| Compound | Symmetry | Method | Lowest optical phonon at the zone centre (negative if imaginary) [cm⁻¹] |
|---|---|---|---|
| lithium zinc orthogermanate | Pmn2_1, orthorhombic | PBEsol | 92.02 |
| P2S6Ti | R3, rhombohedral | rVV10 | 108.9 |